formula & case & theory & remark & Ga 1s binding energy shift in the initial-state approximation, relative to the Ga mean in the pristine film [eV] & ΔE$_B$(Ga 1s, initial state) with respect to the same site in the defect-free cell [eV] \\
\hline
InGaZnO$_4$ (amorphous, low density, 5.53 g/cm³) & Ga atom (bonded to 4 O; 2.67 Å from the defect) at interstitial H (charge -1; as a hydroxyl; nearest metals Ga at 2.4 Å, Zn at 2.5 Å, Ga at 2.7 Å, In at 2.9 Å and Zn at 3.0 Å) & r²SCAN & not checked against measurements; a learned potential made the glass; metals trap two of the electrons, and in HSE06 such forms are almost never as stable as charge +1; includes a lasting rearrangement of the glass; without the cell's charged background, about 0.2 eV higher per unit of positive charge; with the core hole its sign may differ & -0.17 & -0.07 \\